Compound; System; Theory; Remark; Result
HfO₂(001) (monoclinic, clean surface); F atom (bonded to 2 Hf of the surface) of reacted WF6 (split into F5OW (with O from the slab, on Hf) and F (on Hf)), coverage 0.95 per nm²; PBEsol ΔSCF on r²SCAN+rVV10 geometries; "its lab check passed, but had no case like this; the surface is metastable, as it has a lower form; other products may be lower"; core-level F 1s binding energy (from the vacuum level of the adsorbate-free surface, calibrated to one measured line) 690.92 eV
pristine TiN (100) facet; F atom (bonded to Ti of the surface) of reacted hexafluorobutadiene (split into C4F5 (on Ti) and F (on Ti)), coverage 0.86 per nm²; RPBE ΔSCF on r²SCAN+rVV10 geometries; "its lab check passed, but had no case like this; other products may be lower"; core-level F 1s binding energy (from the Fermi level, calibrated to one measured line) 683.83 eV